{"compound": "product complex of the gas-phase protolysis TaH2Cp2I + HI → TaHCp2I2 + H2", "system": "singlet spin state", "method": "ωB97X-D3(BJ)", "Ta–H distance (bond broken in the reaction) [Å]": 4.77, "Ta–H Mayer BO (bond cleaved in the reaction)": 0.00, "H–I distance (bond broken in the reaction) [Å]": 3.45, "H–I Mayer BO (bond cleaved in the reaction)": 0.00, "r(Ta–I) for the bond made in the reaction [Å]": 2.83, "Ta–I Mayer BO (bond made in the reaction)": 0.91}
{"compound": "reactant complex of the gas-phase insertion TaH3Cp2 + SiHCl → TaH2(SiH2Cl)Cp2", "system": "singlet spin state", "method": "ωB97X-D3(BJ)", "Ta–H distance (bond broken in the reaction) [Å]": 1.83, "Ta–H Mayer BO (bond cleaved in the reaction)": 0.51, "r(Ta–Si) for the bond made in the reaction [Å]": 3.40, "Ta–Si Mayer BO (bond made in the reaction)": 0.26, "r(Si–H) for the bond made in the reaction [Å]": 1.66, "Si–H Mayer BO (bond made in the reaction)": 0.42}